First-principles data

With B3LYP-D4/C-PCM with no outer waters, we obtain for the [WF7(OH)]²⁻ dianion in the aqueous phase (dodecahedral, singlet) a harmonic wavenumber of the highest-frequency mode of 3753 cm-1.
With B3LYP-D4/C-PCM with no outer waters, we obtain for the [InCl6]³⁻ anion in water (octahedral, singlet) a harmonic wavenumber of the highest-frequency mode of 233 cm-1.
With B3LYP-D4/C-PCM with no outer waters, we obtain for [Ni(C5H7O2)(OH)(H2O)3] dissolved in water (octahedral, triplet, ligand bound by 2 carbonyl O; ligand, in any protonation state: acetylacetonate) a harmonic wavenumber of the highest-frequency mode of 3831 cm-1.
With B3LYP-D4/C-PCM with no outer waters, we obtain for aqueous [Mg(HO2)(OH)(H2O)3] (trigonal bipyramidal, singlet, ligand bound by 1 O, protonated at O; ligand, in any protonation state: peroxide) a harmonic wavenumber of the highest-frequency mode of 3846 cm-1.
With B3LYP-D4/C-PCM with no outer waters, we obtain for the [VCl2(OH)(H2O)3]⁺ cation in water (octahedral, doublet) a harmonic wavenumber of the highest-frequency mode of 3793 cm-1.
With B3LYP-D4/C-PCM with no outer waters, we obtain for the aqueous species H2O2 (singlet, protonated at O ×2; ligand, in any protonation state: peroxide) a harmonic wavenumber of the highest-frequency mode of 3717 cm-1.
Calculations on aqueous [In(NCS)(H2O)5]²⁺ (octahedral, singlet, ligand bound by 1 N; ligand, in any protonation state: thiocyanate) with B3LYP-D4/C-PCM with no outer waters yield a harmonic wavenumber of the highest-frequency mode of 3796 cm-1.
With B3LYP-D4/C-PCM with no outer waters, we obtain for the [PtCl5(OH)]²⁻ dianion in the aqueous phase (octahedral, singlet) a harmonic wavenumber of the highest-frequency mode of 3755 cm-1.